Computed values

| compound | system | functional | remark | result |
|---|---|---|---|---|
| extra H atom at an interstitial site near the amorphous HfO2/amorphous InGaZnO4 interface | on the a-HfO2 side, 0.3 Å from interface 1, bonds: 1 O at charge +1, 1 In and 1 Zn at charge -1 | DFT (r2SCAN) | one site in one model; its depth differs with its charge; the same calculation in HSE06 missed its lab check | effective correlation energy U_eff at charge state 0 -4.78 eV |
| H interstitial close to the Si(110)/SiO2 interface | 0.0 Å deep in the Si from interface 2, bonds to 1 O at charge +1 vs. 1 Si at charge -1 | HISS | one site in one model; its depth differs with its charge; the same calculation in HSE06 missed its lab check | effective correlation energy U_eff at charge state 0 -0.52 eV |
| O interstitial in low-density amorphous InGaZnO4 (4.75 g/cm³) | at a site where it rests at charge 0 as a peroxide ion, with O bonded to Zn at 1.95 Å, In at 2.15 Å, and O bonded to Zn at 2.12 Å, In at 2.29 Å, In at 2.31 Å | HISS | a learned potential made the glass; not checked against measurements, and a related check on crystals missed; a single hole may be bound too weakly; one site in one model | defect correlation energy U_eff -0.12 eV |
| N occupying the oxygen site in amorphous 1:4:1 In-Ga-Zn oxide | at an O position whose bonds measured 1.81 and 1.87 Å to Ga and 1.94 Å to Zn before the defect was introduced | hybrid DFT (HSE06) | a learned potential made the glass; not checked against measurements, and a related check on crystals missed; a single hole may be bound too weakly; one site in one model | defect correlation energy U_eff 0.14 eV |
| substitutional nitrogen impurity (N_O) in an amorphous oxide of In and Ga in the atomic ratio 1:2 | at an O position whose bonds measured 1.94 and 1.97 Å to Ga and 2.19 Å to In before the defect was introduced | DFT (r2SCAN) | a learned potential made the glass; not checked against measurements, and a related check on crystals missed; a single hole may be bound too weakly; one site in one model | defect correlation energy U_eff 0.55 eV |
| N occupying the oxygen site in amorphous 2:1:3 In-Ga-Zn oxide | site mean | HISS | a learned potential made the glass; not checked against measurements, and a related check on crystals missed; a single hole may be bound too weakly | defect correlation energy U_eff 0.22 eV |
| interstitial O in non-crystalline In2O3 | site where the 0 charge state forms a peroxide anion, each O coordinated to two In, at 2.12 and 2.20 Å for one O and 2.17 and 2.21 Å for the other | HSE06 (relaxed in HSE06) | a learned potential made the glass; not checked against measurements, and a related check on crystals missed; one site in one model | defect correlation energy U_eff -0.75 eV |
| an O vacancy near the interface of orthorhombic Hf0.5Zr0.5O2(100) on amorphous SiO2 | 4.5 Å into the orthorhombic Hf0.5Zr0.5O2 from interface 2, at a site bonded to 1 Hf + 2 Zr | HISS | one site in one model; the same calculation in HSE06 missed its lab check | effective correlation energy U_eff at charge state +1 0.38 eV; effective correlation energy U_eff at charge state 0 1.16 eV; effective correlation energy U_eff at charge state -1 0.08 eV |
| N occupying the oxygen site in amorphous 5:1:6 In-Ga-Zn oxide | site mean | HISS | a learned potential made the glass; not checked against measurements, and a related check on crystals missed; a single hole may be bound too weakly | defect correlation energy U_eff 0.23 eV |
| a-In-Ga-Zn-O (In:Ga:Zn = 4:1:1) containing an O_i defect | site with a peroxide configuration at q = 0, O–Zn = 2.04 Å and O–In = 2.20, 2.46 Å on one O, O–In = 2.10, 2.35 Å on the other | DD-PBE0 | a learned potential made the glass; not checked against measurements, and a related check on crystals missed; a single hole may be bound too weakly; one site in one model | defect correlation energy U_eff -0.92 eV |
| amorphous indium gallium oxide (In:Ga = 2:1 in atomic ratio) with interstitial oxygen | site where the 0 charge state forms a peroxide anion, each O coordinated to two In, at 2.10 and 2.12 Å for one O and 2.27 and 2.33 Å for the other | DD-PBE0 | a learned potential made the glass; not checked against measurements, and a related check on crystals missed; a single hole may be bound too weakly; one site in one model | defect correlation energy U_eff -0.95 eV |
| missing O atom near the interface of amorphous HfO2 with amorphous InGa3Zn2O8 | interface 2, depth 1.7 Å into a-InGa3Zn2O8, CN(Ga) = 2, CN(In) = 1, CN(Zn) = 1 | hybrid DFT (HSE06) | one site in one model; a nearby site is lower; a lower state of another sort isn't counted; includes a wider rearrangement of the stack; not converged with the cell's size; a lower structure may be missing; this method missed its lab check | effective correlation energy U_eff at charge state +1 -1.27 eV |